DFT results

A surface Hf atom (bonded to 6 O, and to O of the adsorbate; 1.1 Å below the adsorbate-free surface's top heavy atom) beside intact adsorbed Si(OEt)4 on bare monoclinic-phase HfO2 (001) substrate (coverage 0.95 per nm²) was studied in r2SCAN on r2SCAN+rVV10 geometries (remark: the surface is metastable, as it has a lower form; partly dissociated, with a bond stretched by over 18%; at best metastable, as a reacted form is lower), where its Bader charge on Hf in the ground state equals 2.66 e and its final-state Bader charge of Hf, including the core-hole charge equals 2.79 e.